| Crystal | Theory | Minimum atom–atom distance between film and substrate [Å] | Interface dipole [eV] |
|---|---|---|---|
| rutile IrO₂(100)/trigonal CaI₂(0001) interface | r²SCAN+rVV10 | 3.14 | 0.331 |